Calculated properties

According to r²SCAN, a neutral N vacancy in Ca19In8N7 in Fm-3m has a change of the net moment by a vacancy of 0.00 μB.